DFT results

DFT (PBEsol) run on HfO2 in the tetragonal P42/nmc structure with Mg replacing 3.12% of the cations, charge-balanced by vacancies on 1.56% of the O sites, ε_xx = ε_yy = -2% referred to the polar phase's (111) plane, this phase's own lowest-energy orientation, one SQS realization, Hf31MgO63 (remark: the same calculation in r2SCAN+rVV10 missed its lab check; the tetragonal cell is distorted, and is tetragonal only on average; linear only in small fields) finished: ⟨ε^S⟩, static relative permittivity = 37.5, static permittivity normal to the film at fixed strain, with its fourfold axis at about 55° to the film's normal = 39.8, smallest principal value of ε_r^S (static) = 19.4, intermediate principal component of the static permittivity tensor (clamped) = 44.5, largest principal static ε_r at constant strain = 48.6
r2SCAN-D4//ωB97X-D3(BJ) run on dissociation of WOF into WF and O in the gas phase (remark: not checked against measurements) finished: 0 K bond dissociation energy = 7.83 eV
harmonic transition-state theory on rev-vdW-DF2 run on RuO3(OH)(a) → RuO4(a) + H(a) on the Ru(10-11) facet (remark: this method missed its lab check on barriers; a bond is so stretched that an adsorbate may be little more than its pieces; the barrier may be far too high, as the path may not begin at the reactant's lowest pose) finished: log₁₀ of the forward rate constant k_f (s⁻¹) at 200 °C = 1.1, log₁₀ of the forward rate constant k_f (s⁻¹) at 300 °C = 3.3, log₁₀ of the forward rate constant k_f (s⁻¹) at 400 °C = 4.8
r2SCAN+rVV10 run on wz-Al0.75Sc0.25N with a cation-site B concentration of 12.5%, unstressed, disorder represented by a single Al30Sc12B6N48 quasirandom cell (remark: this method missed its lab check) finished: square of the thickness-mode electromechanical coupling factor k_t = 21.3 %
HSE06 + Boltzmann transport with a constant mean free path run on Nb5 Ni4 P4 (space group I4/m), r2SCAN lattice parameters and atomic positions (remark: not checked against measurements) finished: three-axis-averaged transverse orbital Δρ/ρ(0) at Bℓ = 100 T nm (ℓ the mean free path) = 2.5 %, three-axis-averaged transverse orbital Δρ/ρ(0) at Bℓ = 1000 T nm (ℓ the mean free path) = 57 %, orbital Δρ_∥/ρ_0 averaged over three axes at Bℓ = 100 T·nm = 1.1 %, orbital Δρ_∥/ρ_0 averaged over three axes at Bℓ = 1000 T·nm = 24 %
HSE06 (partly with r2SCAN force constants) + T-matrix and Boltzmann transport run on beta-Ga2O3 (space group C2/m), Mg at the Ga position (Mg_Ga), 1×10²⁰ cm⁻³ defects of charge -1 on octahedral gallium sites, free-carrier scattering omitted, a axis longest and b shortest (remark: the same calculation in r2SCAN missed its lab check on dopants that give free carriers; the defect's scattering is probably a little low) finished: lattice thermal conductivity along the a axis at room temperature = 11.9 W/(m K), lattice thermal conductivity along the b axis at room temperature = 18.9 W/(m K), lattice thermal conductivity κ_L along c* at room temperature = 16.0 W/(m K)
DFT-LDA run on polar orthorhombic (Pca21) ZrO2 with Ca on 3.12% of the cation sites and compensating vacancies on 1.56% of the O sites, stress-free, one quasi-random Zr31CaO63 cell, uniform polarization reversal through the tetragonal structure (remark: the same calculation in r2SCAN+rVV10 missed its lab check; real films switch at far lower fields) finished: intrinsic coercive field from max. dE/dP along the path, forward switching = 7.3 MV/cm, backward-switching intrinsic E_c, from the steepest gradient of the energy–polarization path = 7.2 MV/cm
r2SCAN-D4/SMD//B3LYP-D4 with no outer waters and a literature proton hydration energy run on dissociation of [Mn(NO3)(H2O)5]⁺ into [Mn(NO3)(OH)(H2O)4] and H⁺ in aqueous solution, ligand, in any protonation state: nitrate (remark: the same calculation in ωB97M-V/SMD missed its lab check; the method's mean absolute error on like measurements is 4.0 log units) finished: acid dissociation exponent at 25 °C = 10.2
RPBE-D3//r2SCAN+rVV10 run on F2 adsorbed on bare amorphous InGaZnO4, coverage 0.86 per nm², reacted: split into F (on Ga and Zn) and F (on Zn), 1 F-F bond opened (remark: not checked against measurements; one small patch, and a learned potential made the glass; other products may be lower) finished: reactive adsorption energy E_ads vs. gas-phase adsorbate (more negative = stronger binding) = -3.89 eV
DD-r2SCAN run on zinc-blende InP, N at the P position (N_P), lowest-energy configuration for each charge state finished: relaxation volume of the defect with charge 0 = -25.2 Å3, rate of change of formation energy with (001) in-plane biaxial tensile strain at charge 0 = 102 meV/%, dE_f/dε (uniaxial stress ∥ [110], tensile ε > 0, q = 0) = 50 meV/%
non-spin-polarized r2SCAN+rVV10//rev-vdW-DF2 in VASP run on cyclo[C(CH2CH3)CH2CH2CH2CH2CH]* + * → cyclo[C(CH2CH3)CH2CH2CH2CHCH]* + H* over Mo(321) (remark: the same calculation in rev-vdW-DF2 missed its lab check; these minima needn't be the lowest) finished: forward activation energy from the local minimum immediately preceding the transition state = 0.203 eV, reverse reaction barrier, E_b,rev, from the minimum reached by downhill relaxation from the TS to the product side = 0.653 eV
ωB97X-D3(BJ) run on gaseous NH2⁻, singlet, anion of: amino radical finished: mode 1 harmonic frequency (3 modes sorted low to high) = 1489 1/cm, mode 2 harmonic frequency (3 modes sorted low to high) = 3333 1/cm, mode 3 harmonic frequency (3 modes sorted low to high) = 3417 1/cm
rev-vdW-DF2 run on antimony atom replacing tin in a free-standing SnO monolayer (remark: not checked against measurements) finished: charge-neutral formation energy, solid Sb and α-Sn references = 1.80 eV
r2SCAN meta-GGA run on amorphous indium gallium zinc oxide with an atomic ratio of In:Ga:Zn = 2:3:1, O atom (neighbours Ga at 1.82 Å (which has 3 O), Ga at 1.85 Å (4 O), Zn at 1.95 Å (4 O); 3.03 Å from the defect) at an O vacancy (charge +1; the missing O was bonded to 2 In and 2 Ga; nearest metals Ga at 1.9 Å, In at 2.3 Å, Ga at 2.5 Å, In at 2.8 Å and In at 3.6 Å) (remark: not checked against measurements; a learned potential made the glass; it may ionize in a larger cell; this form is never the stable one in HSE06) finished: isotropic ¹⁷O hyperfine constant a_iso = -34.6 MHz, smallest-magnitude ¹⁷O A-tensor principal component = -26.9 MHz, intermediate-magnitude ¹⁷O A-tensor principal component = -27.2 MHz, principal value of A(¹⁷O) with the largest magnitude = -49.5 MHz
PBEsol on r2SCAN geometries run on Al1 Ru1 (space group Pm-3m), Li at the Ru position (Li_Ru), rich limits from the elemental reference phases or the onset of spontaneous vacancy formation, neglecting secondary compound phases (remark: not checked against measurements) finished: E_sol(Li), Ru-rich, μ_Li = E_bulk(Li) = 0.56 eV, E_sol(Li), Al-rich, μ_Li = E_bulk(Li) = -0.69 eV
LDA on r2SCAN+rVV10 geometries run on wurtzite AlN(0001) film sandwiched between Ni-terminated NiSi2(001) electrodes under short-circuit conditions, film thickness 8 cation planes, fluorite NiSi2 electrodes strained to the film, sharp interfaces, single domain (remark: not checked against measurements; an electrode reconstructed) finished: normal component of the electric field within the film (negative if directed against the polarisation) = -4.0 MV/cm
CCSD(T)//ωB97X-D3(BJ) run on loss of SH from Bi(SH)2 to give Bi(SH) in the gas phase (remark: not checked against measurements) finished: 0 K bond dissociation energy = 1.89 eV
harmonic transition-state theory on r2SCAN+rVV10//rev-vdW-DF2 run on the reaction CH2C(CH)CH2* → CH2C(C)CH2* + H* on Si-terminated tetragonal MoSi2(112) (remark: the same calculation in rev-vdW-DF2 missed its lab check on barriers) finished: log₁₀ of the forward rate constant k_f (s⁻¹) at 200 °C = 0.6, log₁₀ of the forward rate constant k_f (s⁻¹) at 300 °C = 3.0, log₁₀ of the forward rate constant k_f (s⁻¹) at 400 °C = 4.6, log10 of the reverse reaction rate per site in s⁻¹ at unit coverages and 300 °C = 0.8
HSE06 on r2SCAN geometries run on one excess Au atom in hydrogenated a-Si with 10% H, charge q = 0, average of all cells (remark: not checked against measurements; a learned potential made the glass; charge or spin leaves the guest in some cells; a saddle is unconfirmed; an electronic state is unsure; a lower path may be missing) finished: diffusion barrier for 10 Å of travel starting at the global-minimum site = 1.77 eV
r2SCAN+rVV10 run on anatase TiO2 with 1 Zn for Ti and 2 F for O in 8 formula units, lowest arrangement found, stress-free, space group P-42m (remark: not checked against measurements) finished: mean titanium–ligand distance = 1.938 Å, length of the shortest bond to any titanium atom = 1.838 Å, Ti-site ECoN = 5.9, largest deviation of Ti from its ideal lattice site = 0.09 Å, mean zinc–ligand distance = 2.047 Å, length of the shortest bond to any zinc atom = 2.006 Å
transition-state theory on rev-vdW-DF2//r2SCAN+rVV10 run on amorphous MoO3 with 4.1 OH per nm² (a model of molybdenum's native oxide), reaction O-H* + HfCl4 → O-HfCl3* + HCl at a full inhibitor layer of 3-hexyne (bound by hexyne + H* → C6H11*; 2.7 per nm²), less one molecule per cell,, 1.46 nm² cell, gas at 10 Pa (remark: not checked against measurements; a surface atom is drawn up, over an unknown barrier; from a constrained structure, not a true saddle; one patch of a glass that a learned potential made; the products lie above the transition state; with estimated vibrations) finished: Arrhenius activation energy of the reaction from the adsorbed state at 250 °C = 0.22 eV, log k (base 10, k in s⁻¹) for the surface reaction from the adsorbed state at 250 °C = 11.0, log10 of the reaction probability per surface collision at 250 °C = -1.6
r2SCAN with HSE06 band edges + a hydrogenic model with r2SCAN's band mass run on rutile SnO2 (space group P42/mnm), F on O's site, in the growth that favours it most, with chemical potentials relative to the elements of -3.61 eV for F and -2.81 eV for O (remark: not checked against measurements) finished: energy of formation for net charge 0 with the electron chemical potential at the VBM = 0.35 eV
B2GP-PLYP-D3(BJ)//ωB97X-D3(BJ) run on the gas-phase dissociative electron attachment e⁻ + TeHEt → TeH + C2H5⁻ (remark: not checked against measurements) finished: thermodynamic threshold energy at 0 K = 2.43 eV
DFT (PBEsol) run on perovskite CaTiO3 with 1 Ca vacancy and 1 O vacancy in 8 formula units, lowest arrangement found, stress-free, space group P1, pseudocubic axes a ≤ b ≤ c (remark: the same calculation in r2SCAN+rVV10 missed its lab check; functionals give different space groups; the cell is polar, so this may be a frozen ferroelectric's response) finished: soft-mode frequency along the a axis = 94 1/cm, polar soft-mode frequency ω_SM along b = 270 1/cm, c-axis soft-mode frequency = 96 1/cm, Δε_soft/ε_ion along a = 0.23, relative weight of the soft mode in the phonon part of the permittivity (E ∥ b) = 0.09, relative weight of the soft mode in the phonon part of the permittivity (E ∥ c) = 0.22
DD-RSH-CAM run on 4H-SiC, interstitial Cl atom (Cl_i) (remark: a lower state may be missing; this method missed its lab check) finished: most positive stable charge = 1 e, lowest stable charge state = -1 e
PBE0-D3(BJ)//ωB97X-D3(BJ) run on gas-phase dissociative electron attachment e⁻ + BMeF2 → BMeF + F⁻ (remark: not checked against measurements) finished: thermodynamic threshold energy at 0 K = 3.99 eV
r2SCAN+rVV10 run on Co_4 cluster on the clean NiAl(110) surface, most stable cluster geometry obtained, surface reaction not included (remark: this method missed its lab check) finished: average adatom–adatom binding energy per atom of the cluster, isolated-adatom reference (positive = attractive) = 0.21 eV, dissociation energy for loss of one atom as an isolated adatom = 0.52 eV, average binding energy per atom of the supported cluster, free-atom reference (positive = bound) = 3.86 eV, binding energy relative to separate adsorbed clusters of 2 and 2 atoms (positive if bound) = 0.75 eV
LDA on r2SCAN+rVV10 geometries run on Y substituting for Hf paired with an O vacancy at the 180° domain wall on (010) in polar orthorhombic (Pca2₁) Hf0.5Zr0.5O2, with tetragonal displacements inverted across the wall and no slip of the polar layers, giving local Pbca order, alternating cation planes normal to c, defect associate of charge +1 occupying (0, 0, 0) and (0.25, -0.25, 0.25) in reduced coordinates of the nonpolar parent, 3-fold oxygen site, 53 Å² of wall per associate, wall motion taking oxygen across the cation plane (remark: not checked against measurements; uncorrected for its images' field, which can attract the wall) finished: E_b (wall step through the defect, easier direction) = 0.925 eV, energy barrier for the domain wall to step through the defect in the harder direction = 1.040 eV, E_a for domain-wall motion past the defect (overall, easy direction) = 1.009 eV, overall barrier to wall passage through the defect, higher-barrier direction = 1.040 eV
DD-PBE0 run on N on O's site in amorphous In-Ga oxide (In:Ga = 1:2), at an O site originally bonded to Ga at 1.88 Å, Ga at 1.91 Å, Ga at 1.95 Å, Fermi level at the conduction band minimum, against ½N2 and ½O2 (remark: a learned potential made the glass; not checked against measurements, and a related check on crystals missed; a single hole may be bound too weakly; one site in one model) finished: defect formation energy E^f[X^q] for q = 0 = 4.39 eV
PW6B95-D3(BJ)//ωB97X-D3(BJ) run on gas-phase conversion of HfCl4 to Hf(CH3O)Cl3 via protonolysis by CH3OH with release of HCl (remark: the same calculation in ωB97M-V missed its lab check on transition metals' reaction enthalpies) finished: enthalpy change from reactants to products at 298 K = -4.4 kJ/mol
HSE06 + Boltzmann transport with a constant mean free path run on Ir2 Lu5 (space group C2/c), r2SCAN-relaxed structure, b < c < a (remark: the same calculation in r2SCAN missed its lab check) finished: apparent Hall density at T = 295 K based on the magnitude of the average R_H = 0.897 ×10²² cm⁻³, Hall mobility per nm of mean free path at 295 K = 2.03 cm² V⁻¹ s⁻¹
rev-vdW-DF2 run on reaction AlH3(N(CH3)3)* → AlH3* + N(CH3)3* on Al-terminated θ-CuAl2(001) finished: Al-N bond length in the transition state (breaking bond) = 3.39 Å, magnitude of the imaginary frequency at the transition state in the rigid-slab approximation = 42 1/cm, transition-state net Bader charge of the adsorbate = -0.94 e, ZPE(TS) − ZPE(reactant state) = -0.11 eV